Calculated properties

PET-OMAD-S (machine-learned potential) run on GeSi2O6 (C222), +0.8% biaxial strain in the (010) plane finished: strain energy Es = 0.967 meV/atom, mean in-plane stress (negative in compression) = 1.311 GPa
PBEsol run on TiCo (Pm-3m), -3% biaxial strain in the (001) plane (remark: not the ground state; doubtful) finished: strain energy Es = 8.586 meV/atom